DFT results

NaInSn2 in P212121 by DFT-HSE06 → theoretical minimum vertical gap between the valence and conduction bands 0.70 eV